DFT results

- Si0.5Ge0.5(100)-(2×1), with one H on each dimer atom, etch step (*Si)GeH3 → *SiH + GeH2(g) (GeH2 leaving; once the site has reacted with 2 H2), at the Ge that starts bonded to H at 1.53, H at 1.53, H at 1.54 and Si at 2.39 Å, whose 1.53 Å bond breaks, whose 2.39 Å bond breaks, 1.22 nm² cell: rev-vdW-DF2//r2SCAN+rVV10 (remark: r2SCAN+rVV10 missed its lab check on barriers; a lower path may exist; one random arrangement of the alloy; the products lie above the transition state; the saddle covers only part of the step) activation barrier 1.17 eV, overall activation barrier including desorption (largest uphill energy difference from any state to a later one) 1.87 eV
- α-cristobalite SiO2(101) slab terminated by 4.9 single Si–OH groups per nm² of surface, etch step (*O)2SiF2 + CHF3(g) → (*O)SiF3 + *OCHF2 (CHF3 breaking the Si-O back bond; once the site has reacted with 1 HF), 1.63 nm² cell: HSE06-D3(BJ)//r2SCAN+rVV10 with a CCSD(T) cluster correction (remark: r2SCAN+rVV10 missed its lab check on barriers) activation energy from the adsorbed state 2.68 eV, ΔE‡ measured from the separated reactants 2.44 eV, Ea,rev 2.38 eV, overall energy barrier (largest rise from any state to a later one) 2.68 eV